Computed values

At the r2SCAN on r2SCAN+rVV10 geometries level, one triplet O2 molecule in amorphous CaMgSi₂O₆ network (remark: not checked against measurements; a learned potential made the glass; the search can miss sites where the gas takes an electron or reacts) shows an incorporation energy at the lowest-energy site (relative to the isolated gas species, negative if bound, median of 5 supercells) of 0.52 eV.
At the rev-vdW-DF2 on r2SCAN+rVV10 geometries level, one CH4 molecule in amorphous GeSe₂ network (remark: not checked against measurements; a learned potential made the glass; in some cells counted from a lower form of the glass) shows an incorporation energy at the lowest-energy site (relative to the isolated gas species, negative if bound, median of 5 supercells) of -0.24 eV.
At the r2SCAN+rVV10 level, one NH3 molecule in Si-rich hydrogenated amorphous silicon nitride (a-SiN:H, 13 at.% H, Si₅₂N₅₆H₁₆ supercell) (remark: not checked against measurements; the glass is a bond-switching model; for the intact gas, which may also react with the glass) shows an incorporation energy at the lowest-energy site (relative to the isolated gas species, negative if bound, median of 5 supercells) of -0.59 eV and an incorporation energy with zero-point correction at the most stable site (from the free gas, negative if exothermic, median over 5 cells) of -0.42 eV.